Computed values

Calculations on CaZrO3 (Amm2) with SevenNet-l3i5 (machine-learned potential) (remark: without LO-TO splitting) yield a highest zone-center phonon of 590 cm⁻¹.
Calculations on CaPb₂Te₃ (I4/mmm) with MS2 yield a volume of 33.2 Å³ per atom.
With PET-OMat-S (machine-learned potential), we obtain for Ga₄Al₃N₄As₃ (Imm2) (remark: without LO-TO splitting) a highest zone-center phonon of 593 cm⁻¹.
Calculations on Mn₃Si (Pm3̄n) (at 2 gigapascals) with HISS yield a calculated band gap of 0.00 eV. As measured, Mn3Si (Fm-3m) at ambient pressure has a band gap of 0 eV (metallic, no gap).